Simulation summary

polar Pca2₁ phase of Hf0.25Zr0.75O2 with 12.5 cat.% Ga and compensating vacancies on 3.12% of O sites, zero external stress, random alloy modelled by one Zr21Hf7Ga4O62 SQS; r2SCAN+rVV10 (remark: the polar phase is strongly distorted); average AIM (Bader) charge of Ga: 2.00 e; average AIM (Bader) charge of Zr: 2.68 e; average AIM (Bader) charge of Hf: 2.72 e; average AIM (Bader) charge of O: -1.35 e
GaN with dual cation substitution by Be (12.5%) and Ti (12.5%) in the layered-hexagonal (h-BN-type) phase, layers held planar, zero external stress, random alloy modelled by one Ga36Be6Ti6N48 SQS; r2SCAN+rVV10; average AIM (Bader) charge of Ga: 1.70 e; average AIM (Bader) charge of Ti: 2.06 e; average AIM (Bader) charge of Be: 1.74 e; average AIM (Bader) charge of N: -1.75 e
layered hexagonal (held flat) GaN with Zn on 25% of the cation sites and Mo on 8.33% of the cation sites, stress-free, one quasi-random Ga32Zn12Mo4N48 cell; r2SCAN+rVV10; average AIM (Bader) charge of Ga: 1.69 e; average AIM (Bader) charge of Mo: 2.21 e; average AIM (Bader) charge of Zn: 1.15 e; average AIM (Bader) charge of N: -1.60 e
GaN with dual cation substitution by Sr (12.5%) and Hf (12.5%) in the layered-hexagonal (h-BN-type) phase, layers held planar, zero external stress, random alloy modelled by one Ga36Sr6Hf6N48 SQS; r2SCAN+rVV10; average AIM (Bader) charge of Ga: 1.64 e; average AIM (Bader) charge of Hf: 2.37 e; average AIM (Bader) charge of Sr: 1.42 e; average AIM (Bader) charge of N: -1.71 e
Li/Hf co-doped rocksalt GaN with 12.5% Li and 25% Hf on the cation sites, zero external stress, random alloy modelled by one Ga30Hf12Li6N48 SQS; r2SCAN+rVV10; average AIM (Bader) charge of Ga: 1.68 e; average AIM (Bader) charge of Li: 0.89 e; average AIM (Bader) charge of Hf: 2.44 e; average AIM (Bader) charge of N: -1.77 e
rock salt GaN with Be on 8.33% of the cation sites and Ge on 8.33% of the cation sites, stress-free, one quasi-random Ga40Be4Ge4N48 cell; r2SCAN+rVV10; average AIM (Bader) charge of Ga: 1.76 e; average AIM (Bader) charge of Ge: 2.14 e; average AIM (Bader) charge of Be: 1.73 e; average AIM (Bader) charge of N: -1.79 e
rock salt GaN with Ca on 12.5% of the cation sites and Ge on 12.5% of the cation sites, stress-free, one quasi-random Ga36Ca6Ge6N48 cell; r2SCAN+rVV10; average AIM (Bader) charge of Ga: 1.65 e; average AIM (Bader) charge of Ge: 2.04 e; average AIM (Bader) charge of Ca: 1.46 e; average AIM (Bader) charge of N: -1.67 e